{"compound": "(10-10) LaCl3", "system": "reaction La* + 3 Cl* + Hdmae(g) → La vacancy + LaCl2(dmae)(g) + HCl(g) (dmae = 2-dimethylaminoethoxide) at a top La atom (originally bonded to 8 Cl), periodic surface cell, 1.96 nm² in area", "method": "r²SCAN+rVV10", "remark": "this method missed its lab check on which materials etch", "overall reaction energy per atom removed [eV]": 4.57}
{"compound": "fluorinated (-111) surface of monoclinic HfO2 with 18.3 F atoms per nm²", "system": "reaction Hf* + 4 F* + NMe3(g) → Hf vacancy + HfF4(NMe3)(g) at a top Hf atom (originally bonded to 6 F; already out on the surface, 6.3 Å from its lattice site), for a reconstructed variant of the surface, lateral cell area 1.31 nm²", "method": "ωB97M-V//r²SCAN+rVV10", "remark": "not checked against measurements; the surface has many rebuilt forms, and lower ones may exist; the surface is metastable, as it has a lower form", "overall reaction energy per atom removed [eV]": 1.30}
{"compound": "FeF3(01-12) at its fivefold site", "system": "reaction Fe* + 3 F* + SiCl4(g) → Fe vacancy + FeF2Cl(g) + SiFCl3(g) at a top Fe atom (originally bonded to 5 F), periodic surface cell, 1.33 nm² in area", "method": "rev-vdW-DF2//r²SCAN+rVV10", "remark": "r2SCAN+rVV10 missed its lab check on which materials etch", "overall reaction energy per atom removed [eV]": 3.10}
{"compound": "bulk crystalline GaF3", "space_group": "R-3c", "system": "etch reaction GaF3(s) + 3 C2H6(g) → Ga(C2H5)3(g) + 3 HF(g)", "method": "ωB97M-V//r²SCAN+rVV10", "remark": "only r2SCAN+rVV10 has a lab check's verdict", "overall reaction energy per atom removed [eV]": 5.75}
{"compound": "bulk crystalline CuCl", "space_group": "F-43m", "system": "etch reaction CuCl(s) + dmpe(g) → CuCl(dmpe)(g) (dmpe = 1,2-bis(dimethylphosphino)ethane)", "method": "rev-vdW-DF2//r²SCAN+rVV10", "remark": "only r2SCAN+rVV10 has a lab check's verdict", "overall reaction energy per atom removed [eV]": -0.45}
{"compound": "clean (111) surface of Cu2O", "system": "reaction Cu* + HCl(g) + PMe3(g) → Cu vacancy holding 1 H + CuCl(PMe3)(g) at a top Cu atom (originally bonded to 1 O), periodic surface cell, 1.24 nm² in area", "method": "HSE06-D3(BJ)//r²SCAN+rVV10", "remark": "not checked against measurements; its electronic state is in doubt", "overall reaction energy per atom removed [eV]": -0.06}
{"compound": "bulk crystalline NiCl2", "space_group": "R-3m", "system": "etch reaction NiCl2(s) + 2 NH3(g) → Ni(NH2)2(g) + 2 HCl(g)", "method": "rev-vdW-DF2//r²SCAN+rVV10", "remark": "only r2SCAN+rVV10 has a lab check's verdict; another spin state is close in energy; its electronic state is in doubt", "overall reaction energy per atom removed [eV]": 3.74}
{"compound": "sixfold-coordinated site on ScF3(100)", "system": "reaction Sc* + 3 F* + 3 HCOOH(g) → Sc vacancy + Sc(HCOO)3(g) + 3 HF(g) at a top Sc atom (originally bonded to 6 F), periodic surface cell, 1.62 nm² in area", "method": "HSE06-D3(BJ)//r²SCAN+rVV10", "remark": "r2SCAN+rVV10 missed its lab check on which materials etch; includes a rearrangement of the surface; the vacancy's form may be peculiar to r2SCAN+rVV10", "overall reaction energy per atom removed [eV]": 4.71}
{"compound": "(100) HfF4", "system": "reaction Hf* + 4 F* + 2 iPrOH(g) → Hf vacancy + HfF2(OiPr)2(g) + 2 HF(g) at a top Hf atom (originally bonded to 6 F), periodic surface cell, 1.52 nm² in area", "method": "RPBE//r²SCAN+rVV10", "remark": "r2SCAN+rVV10 missed its lab check on which materials etch", "overall reaction energy per atom removed [eV]": 1.74}
{"compound": "β-ZrF4(-111) surface", "system": "reaction Zr* + 4 F* + 4 HCOOH(g) → Zr vacancy + Zr(HCOO)4(g) + 4 HF(g) at a top Zr atom (originally bonded to 6 F), periodic surface cell, 1.80 nm² in area", "method": "ωB97M-V//r²SCAN+rVV10", "remark": "r2SCAN+rVV10 missed its lab check on which materials etch", "overall reaction energy per atom removed [eV]": 3.43}
{"compound": "(01-12) surface of α-AlF3 at its hexacoordinate site", "system": "reaction Al* + 3 F* + 3 SiH4(g) → Al vacancy + AlH3(g) + 3 SiH3F(g) at a top Al atom (originally bonded to 6 F), periodic surface cell, 1.92 nm² in area", "method": "HSE06-D3(BJ)//r²SCAN+rVV10", "remark": "r2SCAN+rVV10 missed its lab check on which materials etch", "overall reaction energy per atom removed [eV]": 7.12}
{"compound": "bulk crystalline PbF2", "space_group": "Fm-3m", "system": "etch reaction PbF2(s) + HBr(g) → PbFBr(g) + HF(g)", "method": "ωB97M-V//r²SCAN+rVV10", "remark": "only r2SCAN+rVV10 has a lab check's verdict", "overall reaction energy per atom removed [eV]": 1.95}
{"compound": "α-PdCl2(110) surface", "system": "reaction Pd* + 2 Cl* + Hhfac(g) → Pd vacancy + PdCl(hfac)(g) + HCl(g) at a top Pd atom (originally bonded to 4 Cl), periodic surface cell, 1.55 nm² in area", "method": "rev-vdW-DF2//r²SCAN+rVV10", "remark": "r2SCAN+rVV10 missed its lab check on which materials etch", "overall reaction energy per atom removed [eV]": 4.20}
{"compound": "(111) CdF2", "system": "reaction Cd* + 2 F* + 2 SiI4(g) → Cd vacancy + CdI2(g) + 2 SiFI3(g) at a top Cd atom (originally bonded to 7 F), periodic surface cell, 1.50 nm² in area", "method": "ωB97M-V//r²SCAN+rVV10", "remark": "r2SCAN+rVV10 missed its lab check on which materials etch", "overall reaction energy per atom removed [eV]": 0.99}
{"compound": "MgF2(110)", "system": "reaction Mg* + 2 F* + 2 CH3COOH(g) → Mg vacancy + Mg(CH3COO)2(g) + 2 HF(g) at a top Mg atom (originally bonded to 5 F), 1.58 nm² cell", "method": "rev-vdW-DF2//r²SCAN+rVV10", "remark": "r2SCAN+rVV10 missed its lab check on which materials etch", "overall reaction energy per atom removed [eV]": 4.66}
{"compound": "bulk crystalline MnCl2", "space_group": "R-3m", "system": "etch reaction MnCl2(s) + 2 THF(g) → MnCl2(THF)2(g)", "method": "rev-vdW-DF2//r²SCAN+rVV10", "remark": "only r2SCAN+rVV10 has a lab check's verdict", "overall reaction energy per atom removed [eV]": 0.22}
{"compound": "bulk crystalline SrF2", "space_group": "Fm-3m", "system": "etch reaction SrF2(s) + 2 iPrOH(g) → Sr(OiPr)2(g) + 2 HF(g)", "method": "ωB97M-V//r²SCAN+rVV10", "remark": "only r2SCAN+rVV10 has a lab check's verdict", "overall reaction energy per atom removed [eV]": 6.01}
{"compound": "(110) ZnF2", "system": "reaction Zn* + 2 F* + CH3COOH(g) → Zn vacancy + ZnF(CH3COO)(g) + HF(g) at a top Zn atom (originally bonded to 5 F), periodic surface cell, 1.65 nm² in area", "method": "rev-vdW-DF2//r²SCAN+rVV10", "remark": "r2SCAN+rVV10 missed its lab check on which materials etch", "overall reaction energy per atom removed [eV]": 2.96}
{"compound": "fluorinated α-Al2O3(0001) with 15.3 F/nm²", "system": "reaction Al* + 3 F* + 3 CH3COOH(g) → Al vacancy + Al(CH3COO)3(g) + 3 HF(g) at a top Al atom (originally bonded to 3 O and 3 F), periodic surface cell, 1.37 nm² in area", "method": "ωB97M-V//r²SCAN+rVV10", "remark": "r2SCAN+rVV10 missed its lab check on which materials etch", "overall reaction energy per atom removed [eV]": 4.24}
{"compound": "(0001) LaF3", "system": "reaction La* + 3 F* + 2 CH3CN(g) → La vacancy + LaF3(CH3CN)2(g) at a top La atom (originally bonded to 9 F), periodic surface cell, 1.33 nm² in area", "method": "r²SCAN+rVV10", "remark": "not checked against measurements", "overall reaction energy per atom removed [eV]": 4.69}
{"compound": "bulk NiF2", "space_group": "P42/mnm", "system": "etch reaction NiF2(s) + 2 CH3OH(g) → Ni(OCH3)2(g) + 2 HF(g)", "method": "r²SCAN+rVV10", "overall reaction energy per atom removed [eV]": 3.80}
{"compound": "adatom-bearing Fe(110)", "system": "reaction Fe* + 2 HCl(g) + PMe3(g) → FeCl2(PMe3)(g) + H2(g) at the added Fe atom (originally bonded to 4 Fe), periodic surface cell, 1.44 nm² in area", "method": "r²SCAN+rVV10", "remark": "not checked against measurements", "overall reaction energy per atom removed [eV]": -1.51}
{"compound": "fluorinated rutile SnO2(110) slab with 9.3 surface F per nm²", "system": "reaction Sn* + 4 F* + 2 Htfac(g) → Sn vacancy + SnF2(tfac)2(g) + 2 HF(g) (tfac = trifluoroacetylacetonate) at a top Sn atom (originally bonded to 5 O and 1 F), periodic surface cell, 1.29 nm² in area", "method": "rev-vdW-DF2//r²SCAN+rVV10", "remark": "r2SCAN+rVV10 missed its lab check on which materials etch; sensitive to the slab's thickness", "overall reaction energy per atom removed [eV]": 4.07}
{"compound": "fluorinated bixbyite Y2O3(111), F areal density 3.1 × 10¹⁴ cm⁻²", "system": "reaction Y* + 3 F* + 2 HCOOH(g) → Y vacancy + YF(HCOO)2(g) + 2 HF(g) at a top Y atom (originally bonded to 3 O and 3 F), periodic surface cell, 1.94 nm² in area", "method": "ωB97M-V//r²SCAN+rVV10", "remark": "r2SCAN+rVV10 missed its lab check on which materials etch", "overall reaction energy per atom removed [eV]": 8.38}
{"compound": "adatom-bearing Rh(111)", "system": "reaction Rh* + 3 Hacac(g) → Rh(acac)3(g) + 1.5 H2(g) at the added Rh atom (originally bonded to 3 Rh), periodic surface cell, 1.55 nm² in area", "method": "r²SCAN+rVV10", "remark": "not checked against measurements; r2SCAN+rVV10's magnetism here may be an artefact", "overall reaction energy per atom removed [eV]": -1.01}
{"compound": "(100) HfF4", "system": "reaction Hf* + 4 F* + 4 CH3SH(g) → Hf vacancy + Hf(SCH3)4(g) + 4 HF(g) at a top Hf atom (originally bonded to 6 F), periodic surface cell, 1.52 nm² in area", "method": "r²SCAN+rVV10", "remark": "this method missed its lab check on which materials etch", "overall reaction energy per atom removed [eV]": 7.27}
{"compound": "(010) YF3", "system": "reaction Y* + 3 F* + 3 HI(g) → Y vacancy + YI3(g) + 3 HF(g) at a top Y atom (originally bonded to 8 F), periodic surface cell, 1.66 nm² in area", "method": "rev-vdW-DF2//r²SCAN+rVV10", "remark": "r2SCAN+rVV10 missed its lab check on which materials etch", "overall reaction energy per atom removed [eV]": 6.14}
{"compound": "fluorinated bixbyite In2O3(111), F areal density 3.4 × 10¹⁴ cm⁻²", "system": "reaction In* + 3 F* + H2O(g) → In vacancy + InF2(OH)(g) + HF(g) at a top In atom (originally bonded to 3 O and 3 F), periodic surface cell, 1.78 nm² in area", "method": "rev-vdW-DF2//r²SCAN+rVV10", "remark": "r2SCAN+rVV10 missed its lab check on which materials etch", "overall reaction energy per atom removed [eV]": 5.74}
{"compound": "bulk crystalline CaF2", "space_group": "Fm-3m", "system": "etch reaction CaF2(s) + 2 HNMe2(g) → Ca(NMe2)2(g) + 2 HF(g)", "method": "RPBE//r²SCAN+rVV10", "remark": "only r2SCAN+rVV10 has a lab check's verdict", "overall reaction energy per atom removed [eV]": 6.55}
{"compound": "clean β-Ga2O3(010)", "system": "reaction Ga* + 3 HCl(g) + en(g) → Ga vacancy holding 3 H + GaCl3(en)(g) (en = ethylenediamine) at a top Ga atom (originally bonded to 3 O), periodic surface cell, 1.37 nm² in area", "method": "r²SCAN+rVV10", "remark": "not checked against measurements; the surface is metastable, as it has a lower form", "overall reaction energy per atom removed [eV]": -5.63}
{"compound": "(100) LiF", "system": "reaction Li* + F* + PEt3(g) → Li vacancy + LiF(PEt3)(g) at a top Li atom (originally bonded to 5 F), periodic surface cell, 1.18 nm² in area", "method": "ωB97M-V//r²SCAN+rVV10", "remark": "not checked against measurements", "overall reaction energy per atom removed [eV]": 3.32}
{"compound": "bulk crystalline BaF2", "space_group": "Fm-3m", "system": "etch reaction BaF2(s) + C2H6(g) → BaF(C2H5)(g) + HF(g)", "method": "r²SCAN+rVV10", "overall reaction energy per atom removed [eV]": 6.97}